DFT results

| formula | symmetry | theory | shear sound speed (polycrystalline) [km/s] | Debye temperature derived from elastic moduli [K] |
|---|---|---|---|---|
| monoclinic MnVAlB2 | C2/m, #12 | MACE-MPA-0 (machine-learned potential) | 5.085 | 789.7 |
| hexagonal ordered LiSe0.5S0.5 | P6_3mc, #186 | PET-OMat-S (machine-learned potential) | 2.346 | 298.1 |
| Cd12Se9TeS2 | Cm | PET-OMat-S (machine-learned potential) | 1.716 | 185.3 |
| cubic LuSc3Au4Sn4 | P-43m, #215 | PBE | 2.161 | 250.8 |